r²SCAN+rVV10 gives an atomically thin sheet of monoclinic FeS6Ta2 [C2/m] (1 layer) a cleavage energy of 0.34 J/m².
r²SCAN+D3(BJ) predicts that an atomically thin sheet of orthorhombic Bi2S3Sb2Se3 [Pmc21] (2 layers) has a cleavage energy of 0.52 J/m².
rVV10 predicts that a sheet of TaWS4 [Pmmn] (3 layers) has a cleavage energy of 0.50 J/m².
rVV10 predicts that an atomically thin sheet of rhombohedral C2MnO6 [R-3] (1 layer) has a cleavage energy of 0.31 J/m².